Simulation summary

Compound; Symmetry; Theory; Remark; Result; expt.
NaSbS₂; R3̄m; r2SCAN+rVV10; -; heat of formation -0.76 eV atom⁻¹; -
Au2ZrAl; Fm-3m; r2SCAN; -; magnetic moment 0.00 Bohr magnetons per atom; -
AgKTe; P6₃/mmc; G0W0 from r2SCAN (with r2SCAN's spin-orbit coupling added); -; "minimum vertical band gap from one-shot GW with spin-orbit coupling 1.47 eV; calculated energy difference between the lowest direct and fundamental quasiparticle gaps (G₀W₀ including spin–orbit coupling) 0.00 eV"; -
TiNa₂F₆; P321; HSE06; -; calculated band-gap energy 7.23 eV; -
LiSbF₆; Fm3̄m; r2SCAN; without LO-TO splitting; highest phonon wavenumber at q = 0 (without LO–TO splitting) 665 cm-1; -
stannite-type SnMgCu₂S₄; -; AMSET (r2SCAN's bands fitted to HSE06's, with spin-orbit coupling); -; "hole mobility at p = 10¹⁹ cm⁻³ and 300 K (AMSET) 32 cm²/Vs; hole POP scattering rate at 300 K (undoped crystal) 35.5 per ps; polar optical phonon (POP) fraction of intrinsic hole scattering at 300 K 86 %"; -
HgTl₂GeSe₄; I4̄2m; r2SCAN+rVV10; without LO-TO splitting; highest phonon wavenumber at q = 0 (without LO–TO splitting) 268 cm-1; -
ZrK₂F₆; C2/c; HSE06; -; calculated band-gap energy 8.00 eV; -
Zn₃Ag; P6₃/mmc; PBEsol; -; "intrinsic (phonon-limited) resistivity along the easy transport direction at 300 K 4.60 μΩ-cm; electrical resistivity anisotropy ratio (max/min) 1.09; electron-phonon resistivity at 77 K in the Ziman approximation 0.94 μΩ-cm; phonon-limited TCR at 300 K 0.35 % per K; τ_Drude(300 K) 12.5 fs; plasma frequency (PBEsol) 8.95 eV"; -
LiKTe; P4/nmm; r2SCAN; -; "density ρ 3.19 g/cm^3; energy above the convex hull of competing phases -57 meV per atom; cohesive energy 2.83 eV atom⁻¹"; -
NiYbH₃; Pm3̄m; r2SCAN; -; heat of formation -0.55 eV atom⁻¹; -
ScOI; P4/nmm; HSE06; -; calculated band-gap energy 3.06 eV; -
ScLiCs₂I₆; Fm3̄m; r2SCAN+rVV10; -; "density ρ 4.54 g/cm^3; energy above the convex hull of competing phases 10 meV per atom; cohesive energy 3.20 eV atom⁻¹"; -
GaKSi; P6₃/mmc; r2SCAN+rVV10; -; average volume per atom 26.6 Å3/atom; -
MgCu₂SiS₄; Pmn2₁; r2SCAN; -; magnetic moment 0.00 Bohr magnetons per atom; -
MoPt2Si3; Pmc21; r2SCAN; -; "density ρ 10.73 g/cm^3; energy above the convex hull of competing phases -13 meV per atom; cohesive energy 5.81 eV atom⁻¹; density of states at the Fermi level 0.18 per eV per atom"; -
delta-NbH₂; -; PBEsol with the coupling to phonons; -; electronic specific heat coefficient γ 3.00 mJ/(mol K²); -
HfNCl; R3̄m; r2SCAN+D4; -; average volume per atom 17.2 Å3/atom; -
Heusler AlVFe₂; -; r2SCAN; -; "dω/dP of the highest-frequency Γ-point mode 2.46 cm⁻¹ per GPa; Grüneisen constant of the highest-wavenumber vibration at the Brillouin zone centre 1.49; pressure-induced shift rate of the highest-frequency Raman peak 2.14 cm⁻¹ per GPa; γ_min for Γ-point modes with ω > 50 cm⁻¹ 1.49; bulk modulus under hydrostatic pressure 239 GPa; maximum zone-center phonon frequency without the nonanalytic correction 394 cm-1"; -
BeTl₂SiTe₄; I4̄2m; r2SCAN+rVV10; -; "density ρ 6.79 g/cm^3; energy above the convex hull of competing phases 10 meV per atom; cohesive energy 3.23 eV atom⁻¹"; -
Cs2KYI6; Fm-3m; r2SCAN+rVV10; -; heat of formation -1.70 eV atom⁻¹; -
cubic ZnTe; -; HSE06; -; calculated band-gap energy 2.32 eV; band gap 2.26 eV (cubic, 300 K)
Sr2YBiO6; Fm-3m; r2SCAN; -; magnetic moment 0.00 Bohr magnetons per atom; -
PbCs₂F₆; P3̄m1; r2SCAN; -; "density ρ 5.45 g/cm^3; energy above the convex hull of competing phases -65 meV per atom; cohesive energy 3.71 eV atom⁻¹"; -